crystal  space group  method  density [g/cm³]  cohesive energy [eV atom⁻¹]
As2S5Tl4  #8  r2SCAN+rVV10  6.32  3.14